Calculated properties

compound & symmetry & system & functional & remark & result \\
\hline
NbSi2 & P6222 & Sn on Si's site, rich limits set by the pure elements or spontaneous vacancies, ignoring other compounds & PBEsol on r2SCAN geometries & not checked against measurements & solution energy (Nb-rich, Sn from bulk Sn) 0.59 eV; solution energy (Si-rich, Sn from bulk Sn) 1.57 eV \\
AlCTi$_{2}$ & P6$_{3}$/mmc & Pt-for-Al substitution & DFT-r2SCAN & not checked against measurements & solution energy (against bulk Pt and bulk Al) -0.23 eV \\
Ru2Al3 & I4/mmm & Cr on Ru's site & RPBE on r2SCAN geometries & not checked against measurements & solution energy (against bulk Cr and bulk Ru) 1.35 eV \\
N$_{3}$Ta$_{4}$ & I4/mmm & Ge-for-N substitution, ordered-vacancy NaCl-type structure, most stable of the symmetry-inequivalent sites & DFT-r2SCAN & not checked against measurements; the ideal crystal is unstable in this method & solution energy (against bulk Ge and N2) 6.23 eV \\
AlIr & Pm$\bar{3}$m & Ti-for-Ir substitution & optB86b-vdW on r2SCAN geometries & not checked against measurements & solution energy (against bulk Ti and bulk Ir) 1.41 eV \\
Ni$_{2}$Si & Pnma & K-for-Si substitution, rich limits from the elemental reference phases or the onset of spontaneous vacancy formation, neglecting secondary compound phases & DFT-r2SCAN & not checked against measurements & solution energy (Ni-rich, K from bulk K) 4.61 eV; solution energy (Si-rich, K from bulk K) 6.19 eV \\
Si$_{2}$V & P6$_{2}$22 & bound C–vacancy pair, with the vacancy on the Si site,, C with 5 Si and 5 V neighbors, incl. Si vacancy formation, μ_C from CH$_{4}$ with H$_{2}$ as product, μ_Si from pure Si & PBEsol on rescaled r2SCAN geometries & not checked against measurements & solution energy (without zero-point energy) 4.62 eV; solution energy (with zero-point energy from r2SCAN) 4.01 eV \\
Pd$_{2}$Si & P$\bar{6}$2m & Cu-for-Pd substitution, most favorable crystallographically distinct site & DFT-r2SCAN & not checked against measurements & solution energy (against bulk Cu and bulk Pd) 0.87 eV \\
TiN & Fm-3m & Cr on Ti's site, rich limits set by the pure elements or spontaneous vacancies, ignoring other compounds & RPBE on r2SCAN geometries & not checked against measurements & solution energy (Ti-rich, Cr from bulk Cr) 1.60 eV; solution energy (N-rich, Cr from bulk Cr) -0.16 eV \\
an extra Zn atom in amorphous SiOCN with 11% H & - & charge +1, Fermi level at mid-gap, mean over cells' lowest sites & PBEsol on r2SCAN geometries & not checked against measurements; the glass is a bond-switching model & solution energy (against bulk Zn) 2.40 eV; solution energy (against a free Zn atom) 0.82 eV \\
CTa & Fm$\bar{3}$m & bound S–vacancy pair, with the vacancy on the Ta site,, S at Ta vacancy, 5 Ta and 6 C neighbours, host C displaced off lattice sites, vacancy formation included, S from H$_{2}$S releasing H$_{2}$, elemental Ta reference & RPBE on rescaled r2SCAN geometries & not checked against measurements & solution energy (without zero-point energy) 6.39 eV; solution energy (with zero-point energy from r2SCAN) 6.32 eV \\
W2C & P-31m & Ta on W's site & optB86b-vdW on r2SCAN geometries & not checked against measurements & solution energy (against bulk Ta and bulk W) -1.04 eV \\
Si atom inserted into amorphous Ru$_{46}$W$_{28}$N$_{26}$ & - & relaxed from the largest voids, site-averaged & DFT-r2SCAN & not checked against measurements; a learned potential made the glass; the glass settled further at some sites & solution energy (against bulk Si) -0.55 eV \\
NV & P$\bar{6}$m2 & Ir interstitial defect & RPBE on r2SCAN geometries & not checked against measurements; it pushes an atom of N off its site & solution energy (against bulk Ir) 12.57 eV \\
B$_{2}$Ti & P6/mmm & bound F–vacancy pair, with the vacancy on the Ti site,, relative to the defect-free crystal, F adjacent to 1 B, HF as F source and H$_{2}$ as by-product, pure Ti as reservoir for the removed Ti & RPBE on rescaled r2SCAN geometries & not checked against measurements & solution energy (without zero-point energy) 8.71 eV; solution energy (with zero-point energy from r2SCAN) 8.68 eV \\
AlOs & Pm$\bar{3}$m & Ta-for-Al substitution, rich limits from the elemental reference phases or the onset of spontaneous vacancy formation, neglecting secondary compound phases & DFT-r2SCAN & not checked against measurements & solution energy (Os-rich, Ta from bulk Ta) -1.66 eV; solution energy (Al-rich, Ta from bulk Ta) -0.78 eV \\
Ir atom inserted into amorphous ZrSiO$_{4}$ & - & defect charge 0, energetically preferred site of each cell, arithmetic mean over cells & DFT-r2SCAN & not checked against measurements; a learned potential made the glass & solution energy (against bulk Ir) 3.53 eV; solution energy (against a free Ir atom) -3.58 eV \\
Ni2Al3 & P-3m1 & Mo on Al's site, the lowest of the inequivalent sites & PBEsol on r2SCAN geometries & not checked against measurements & solution energy (against bulk Mo and bulk Al) 2.38 eV \\
N$_{5}$Ta$_{4}$ & I4/m & Sc interstitial defect & DFT-r2SCAN & not checked against measurements & solution energy (against bulk Sc) -1.65 eV \\
single Ti impurity in porous organosilicate glass (SiCOH) with methyl groups numbering two-thirds of the Si atoms & - & defect charge 0, energetically preferred site of each cell, arithmetic mean over cells & DD-PBE0 on r2SCAN geometries & not checked against measurements; the glass is a bond-switching model; this method may prefer other sites & solution energy (against a free Ti atom) -1.57 eV \\
B$_{2}$Ta & P6/mmm & Be interstitial defect & DFT-r2SCAN & not checked against measurements; the ideal crystal is unstable in this method; it pushes an atom of B off its site & solution energy (against bulk Be) 4.78 eV \\
amorphous MgSiO3 & - & one Kr atom, at one cell's lowest site, centred 2.33 Å from the nearest atom of the undisturbed glass, closest contact Kr to O 2.74 Å & r2SCAN+rVV10 & not checked against measurements; a learned potential made the glass; bonds of the glass change & solution energy (from the free gas, negative if bound) 0.76 eV; zero-point correction to the solution energy 0.02 eV \\
Ni$_{3}$Si & Pm$\bar{3}$m & Ti-for-Ni substitution & optB86b-vdW on r2SCAN geometries & not checked against measurements & solution energy (against bulk Ti and bulk Ni) -0.15 eV \\
RhAl & Pm-3m & Na on Rh's site, rich limits set by the pure elements or spontaneous vacancies, ignoring other compounds & RPBE on r2SCAN geometries & not checked against measurements & solution energy (Rh-rich, Na from bulk Na) 3.52 eV; solution energy (Al-rich, Na from bulk Na) 1.93 eV \\